First-principles data

We ran RPBE against the same structure on SnPd2Gd [Fm-3m, No. 225] (compare: structure) and found that its RPBE energy relative to the lower-energy structure reported for its trial is 27 meV/atom.

We ran RPBE against the same structure on K2ZnF4 [Fd-3m] (compare: structure) and found that its RPBE energy relative to the lower-energy structure reported for its trial is 35 meV/atom.